- AlPt<sub>2</sub>Ti<sub>2</sub>Sb(100) surface (space group I-42d): PBEsol surface energy 1.97 J/m2